We ran HSE06 with spin–orbit coupling on electrons in rhombohedral CaZr(BO3)2 (calcium zirconium borate) (space group R-3) and found that its highest power factor normalised by the relaxation time at 300 K is 16 ×10¹⁰ W/(m K² s), its highest power factor normalised by the relaxation time at 600 K is 28 ×10¹⁰ W/(m K² s) and its highest power factor normalised by the relaxation time at 900 K is 29 ×10¹⁰ W/(m K² s).
We ran r2SCAN on hexagonal RbCd(CO3)F (space group P-6m2) and found that its nearest-neighbour C–O distance is 1.28 Å, its nearest-neighbour Cd–F distance is 2.28 Å and its nearest-neighbour Rb–O distance is 2.82 Å.
We ran r2SCAN on monoclinic MgWO4 (magnesium wolframate) (space group P2/c) and found that its average electronic permittivity ε_el is 3.80, its average static dielectric constant is 10.2, its mean polar phonon frequency is 84 meV and its mean phonon frequency is 51 meV. Measurements on it find a static permittivity of 18 (298 K, eps22 component, 5-500 kHz).
When electrons in monoclinic SrAuScSe3 (space group P21/m) is calculated with HSE06 with spin–orbit coupling, the thermopower at 900 K for a doping level of 1e+18 cm⁻³ is -113 μV/K, the thermopower at 900 K for a doping level of 1e+19 cm⁻³ is -309 μV/K and the thermopower at 900 K for a doping level of 1e+20 cm⁻³ is -179 μV/K.
We ran r2SCAN on tetragonal La2Cu2O5 (space group P42/m) and found that its one-dimensional rms displacement of La atoms at 0 K is 0.032 Å, its one-dimensional rms displacement of Cu atoms at 0 K is 0.040 Å and its one-dimensional rms displacement of O atoms at 0 K is 0.057 Å.
When monoclinic Na2Pr4O2Cl9 (space group P21/m) is calculated with r2SCAN, the max. phonon frequency is 523 cm⁻¹, the centroid of the phonon DOS is 171 cm⁻¹, the T_D derived from the average phonon frequency is 328 K, the largest gap in the phonon spectrum is 81 cm⁻¹, the ZPE is 31.8 meV atom⁻¹ and the c_v at 298 K is 0.411 J/g·K.
When GaAl2VO6 (space group R3) (at 600 K) is calculated with r2SCAN+U, the cubic anharmonic force as a percentage of the harmonic force at classical thermal displacements is 17, the 4ph percentage of the scattering rate of heat-carrying modes is 6 and the percentage contribution of tunneling to thermal conductivity is 16.
We ran HSE06 with spin–orbit coupling on electrons in trigonal Mg3Cu2Zn2P4 (space group P-3m1) and found that its thermopower at 300 K for a doping level of 1e+18 cm⁻³ is -95 μV/K, its thermopower at 300 K for a doping level of 1e+19 cm⁻³ is -272 μV/K, its thermopower at 300 K for a doping level of 1e+20 cm⁻³ is -117 μV/K and its thermopower at 300 K for a doping level of 1e+21 cm⁻³ is -26 μV/K.